Simulation summary

## the reaction Rh(EtCp)(cod)* + O* → Rh(cyclo[C(CHCH3)CHCHCHCH])(cod)* + OH* on Rh(211), cod: 1,5-cyclooctadiene
r2SCAN+rVV10//rev-vdW-DF2 results
remark: the same calculation in rev-vdW-DF2 missed its lab check; an adsorbate's ring lies on the surface, and has nearly left its metal; the barrier may be far too high, as the path may not begin at the reactant's lowest pose; the slab's lower magnetic state isn't used
activation barrier with respect to the separately adsorbed reactants: 1.42 eV